amorphous In-Ga oxide (In:Ga = 2:1), In atom (bonded to 5 O; 3.70 Å from the defect) at an O vacancy (charge +2; the missing O was bonded to 2 In and 2 Ga; nearest metals Ga at 2.3 Å, Ga at 2.3 Å, In at 2.4 Å, In at 2.4 Å and In at 3.6 Å)
functional: r²SCAN
remark: not checked against measurements; a learned potential made the glass; without the cell's charged background, about 0.2 eV higher per unit of positive charge; with the core hole its sign may differ
initial-state In 1s binding-energy shift (relative to its element's mean in the defect-free film): -0.03 eV
initial-state In 1s binding-energy shift (relative to the same atom without the defect): 0.05 eV